Computed values

| Formula | Symmetry | Theory | Result |
|---|---|---|---|
| monoclinic LaTeO4Cl | C2/m | hybrid DFT (HSE06) | calculated least direct gap 3.74 eV; calculated band gap with spin-orbit coupling 3.74 eV; calculated least direct gap with spin-orbit coupling 3.74 eV |
| cubic Tl2TcCl6 (thallium technetium chloride) | Fm-3m | r2SCAN+rVV10 | mean spins with what they induce (Tc) 3 μB |
| tetragonal La2PtCuAs2O2 | P-4m2 | DFT (r2SCAN) | states at Fermi level with spin-orbit coupling 0.32 per eV per atom |
| tetragonal ZnInAlS4 (zinc indium aluminum sulfide) | I-4 | r2SCAN shifted to the HSE06 gap | refractive index at long wavelengths 2.26; electronic permittivity 5.11; refractive index at 589 nm 2.36; birefringence at long wavelengths 0.003; birefringence at 589 nm 0.006; Abbe number 17 |
| hexagonal Pt2B (platinum boride) | P6_3/mmc | DFT (r2SCAN) | states at the Fermi level per eV per atom of its element (Pt 5d) 0.57; states at the Fermi level per eV per atom of its element (B 2p) 0.40 |
| tetragonal Y2Pd4Pt2B (yttrium palladium platinum boride) | I4/mmm | DFT (r2SCAN) | permittivity at 633 nm (ε1) 4.2; permittivity at 633 nm (ε2) 22 |
| rhombohedral SrCa2LaIn4 intermetallic | R-3m | DFT (r2SCAN) | formation energy -0.6 eV per atom |
| monoclinic Ce2Br5Cl | Pm | r2SCAN+U | formation energy -2.3 eV per atom |